{"compound": "KReOBr4", "space_group": "C2/m", "method": "r2SCAN+rVV10", "number of 4p electrons per bromine atom in filled states": 5.3, "EF-referenced center of mass of the occupied Br 4p partial DOS [eV]": -2.87}
{"compound": "CaPdTe", "space_group": "P63mc", "method": "r2SCAN meta-GGA", "EFG Vzz (Ca) [×10²¹ V/m²]": 0.24, "EFG asymmetry (Ca)": 0.00, "magnitude of the Ca quadrupole coupling constant [MHz]": 0.235, "highest Ca NQR frequency [MHz]": 0.050, "EFG Vzz (Pd) [×10²¹ V/m²]": 12.2, "EFG asymmetry (Pd)": 0.00}
{"compound": "AgMn5I12", "space_group": "C2/m", "method": "r2SCAN+U+rVV10", "electronic DOS at the Fermi energy [per eV per atom]": 0.31}
{"compound": "Y4Ni4Bi3Sb5", "space_group": "P-4m2", "method": "r2SCAN meta-GGA", "free-carrier plasma frequency [eV]": 3.94, "RMS Fermi velocity [×10⁵ m/s]": 5.32, "λ × ρ0 [×10⁻¹⁶ Ω m²]": 18.9, "ωp,min [eV]": 2.38, "maximum Drude plasma frequency [eV]": 4.52, "ρλ along the most favorable axis [×10⁻¹⁶ Ω m²]": 14.8}
{"compound": "ScMnRhSi2", "space_group": "I-4m2", "method": "r2SCAN meta-GGA", "average Bader volume of Sc [Å³]": 11.4, "average Bader volume of Mn [Å³]": 11.9, "average Bader volume of Rh [Å³]": 19.8, "average Bader volume of Si [Å³]": 16.9}
{"compound": "CsCd(SCN)3", "space_group": "P21/c", "method": "r2SCAN meta-GGA", "average electron effective mass [mₑ]": 1.90}
{"compound": "Ag2Se2O7", "space_group": "P-1", "method": "r2SCAN meta-GGA", "number of 4d electrons per silver atom in filled states": 9.9, "normalized first moment of the occupied Ag 4d projected density of states about the VBM [eV]": -1.11, "number of 4p electrons per selenium atom in filled states": 1.4, "normalized first moment of the occupied Se 4p projected density of states about the VBM [eV]": -6.62, "number of 2p electrons per oxygen atom in filled states": 4.7, "normalized first moment of the occupied O 2p projected density of states about the VBM [eV]": -3.78}
{"compound": "Sr2AuZn3Sn4", "space_group": "P-4m2", "method": "r2SCAN meta-GGA", "avg. Bader charge (Sr) [e]": 1.42, "avg. Bader charge (Au) [e]": -0.98, "avg. Bader charge (Zn) [e]": -0.14, "avg. Bader charge (Sn) [e]": -0.36}
{"compound": "Tl3MgHg2F9", "space_group": "P-3m1", "method": "HSE06 hybrid DFT", "calculated band gap [eV]": 4.66}
{"compound": "SrAu2BiSb", "space_group": "P21/m", "method": "r2SCAN+rVV10", "second-order elastic constant C11 [GPa]": 89.1, "second-order elastic constant C12 [GPa]": 62.7, "second-order elastic constant C13 [GPa]": 54.4, "second-order elastic constant C22 [GPa]": 96.0, "second-order elastic constant C23 [GPa]": 50.2, "second-order elastic constant C33 [GPa]": 94.4}
{"compound": "Rb3NbPo4", "space_group": "I-43m", "method": "r2SCAN+SOC", "spin-splitting energy ΔE (VB) [meV]": 12, "spin-splitting energy ΔE (CB) [meV]": 5}
{"compound": "Ba2MgPd4Ge3", "space_group": "P-4m2", "method": "r2SCAN meta-GGA", "spectral position of the reflectivity minimum [nm]": 440, "minimum reflectance of the dip [%]": 33}